α-quartz SiO2 (P3221), Sn on Si's site next to a vacancy of O, charge -1, spin 1/2, about C1 symmetry, nucleus: O with 2 Si at 1.61 to 1.62 Å, 3.35 Å from the atom with the most spin; HSE06 hybrid DFT; oxygen-17 hyperfine interaction tensor eigenvalue closest to zero: -14.0 MHz; ¹⁷O principal hyperfine coupling constant (middle by magnitude): -14.1 MHz; ¹⁷O principal hyperfine coupling constant (largest in magnitude): -18.2 MHz; core contribution to the ¹⁷O Fermi contact term: 0.70 MHz
monoclinic HfO2 (P21/c), vacancy of O, charge -1, spin 1/2, on the O site with 4 Hf at a mean 2.20 Å, about C1 symmetry, nucleus: O with 3 Hf at 2.04 to 2.12 Å, 5.14 Å from the atom with the most spin; HSE06 hybrid DFT; oxygen-17 hyperfine interaction tensor eigenvalue closest to zero: -6.58 MHz; ¹⁷O principal hyperfine coupling constant (middle by magnitude): -6.63 MHz; ¹⁷O principal hyperfine coupling constant (largest in magnitude): -8.53 MHz; core contribution to the ¹⁷O Fermi contact term: 0.31 MHz